DFT results

crystal	case	functional	remark	alloy formation energy referenced to the corresponding BiSbTe3 and BiSbSe3 sheets [meV atom⁻¹]
Bi2Sb2Se5Te	atomically thin sheet	PET-OMat-S (machine-learned potential)	-	19.18
BiSbSe2Te	atomically thin sheet	RPBE	doubtful: it includes the strain energy of another functional's geometry	13.80
BiSbTe2Se	sheet	PBE+D3(BJ)	doubtful: it includes the strain energy of another functional's geometry	17.80
Bi2Sb2SeTe5	atomically thin sheet	HSE06	doubtful: it includes the strain energy of another functional's geometry	4.385